Computed values

According to r2SCAN+rVV10 on rev-vdW-DF2 geometries, an ordered monolayer of the phosphonic acid C11H26NO3P (R-PO(OH)2 → RPO3H* + H*, R = 11-aminoundecyl, H* on a surface anion) on clean wurtzite ZnO(10-10) (remark: this kind of calculation missed its lab check; at one density or more, a proton has passed between the heads, so the equation gives their average form; at one density or more, protons moved, so the layer isn't quite the equation's product) has a packing density with the lowest energy per molecule (out of 2.39, 2.98 and 3.98) of 2.39 molecules/nm².